With r2SCAN+SOC, we obtain for Na2CaI2Br2 (C2/m) a spin splitting of the valence band of 0.00 meV, a valence-band spin-splitting coefficient α of 0.00 eV Å, a spin splitting of the conduction band of 0.00 meV and a spin-splitting coefficient α_CB of 0.00 eV Å.